DFT results

crystal & space group & system & method & remark & result \\
\hline
monoclinic Pb4 Se3 Sn4 Te5 & Cm & neutral vacancy on the Pb sublattice (site 1 of 3), supercell of 32 atoms & GGA-PBEsol & - & theoretical gap between filled and empty levels 0.000 eV; theoretical widest gap near the Fermi level 0.391 eV \\
monoclinic Ag2 Ge1 Te3 & Cm & neutral Ag-on-Ge antisite, supercell of 30 atoms & GGA-PBEsol & - & density of states within about 0.4 eV of the Fermi level 0.389 states/eV per atom \\
Sc2Mn2Ga2C & C2/m & - & r²SCAN & - & formation energy -0.4 eV/atom \\
SnGeS2SeTe & P1 & - & r2SCAN+D3(BJ) & - & mean distance from Sn to its 6 nearest neighbours 2.691 Å \\
Li3PS4 & Pmn21 & - & GGA-PBEsol & - & theoretical widest gap near the Fermi level 2.680 eV; theoretical gap between filled and empty levels 2.680 eV \\
monoclinic In2 O7 Si2 & C2/m & B-on-Si substitution, on 1 of 8 sublattice sites & optB86b-vdW+U & - & net spin moment of the cell 0.999 μB; largest spin moment on one atom 0.527 μB \\
orthorhombic Br4 Li2 Mg1 & Cmmm & I-on-Br substitution (5-fold site), 3.12% I doping & r2SCAN+D4 & - & theoretical widest gap near the Fermi level 5.183 eV; theoretical gap between filled and empty levels 5.183 eV \\
tetragonal Ru1 Ta2 & I4/mmm & - & r2SCAN+SOC & - & volume 16 Å³/atom \\
monoclinic Hf2 S8 Ta1 Zr1 & P2/m & - & r2SCAN+D3(BJ) & - & density of states within about 0.4 eV of the Fermi level 0.271 states/eV per atom \\
CdZnGeO4 & Cmcm & neutral Zn-on-Cd antisite, 28-atom cell & SG4 & - & theoretical widest gap near the Fermi level 1.143 eV; theoretical gap between filled and empty levels 1.143 eV \\
(100) perovskite NaCoF3 surface & - & 5.6 Å thin film & HSE & not the ground state & ionization potential 6.8 eV \\
tetragonal Ni3 Sb1 & I4/mmm & - & HISS & - & density of states within about 0.2 eV of the Fermi level 0.265 states/eV per atom \\
Sn2GeSe3 & P3m1 & - & GGA-PBEsol & - & theoretical gap between filled and empty levels 0.102 eV \\
tetragonal Fe1 Lu1 N1 O1 & P4/mmm & - & PET-OMat-S (machine-learned potential) & - & shear modulus (Hill average) 94.71 GPa; Young's modulus (Hill average) 236.4 GPa; elastic constant C11 262.9 GPa; elastic constant C12 76.06 GPa; elastic constant C13 88.10 GPa; elastic constant C33 409.6 GPa \\
(110) tetragonal Al1 Co2 Ni1 Pt2 surface & P4mm & 3.8 Å thin film & HSE03 & - & theoretical band gap 0.0 eV \\
(110) orthorhombic Hg2 Se1 Te1 surface & Pmn21 & 12.0 Å thin film & GGA-PBEsol & doubtful: the cells may differ in a second way, such as a distortion that only some of them made, so their differences needn't come from the stated change & electron affinity 4.5 eV \\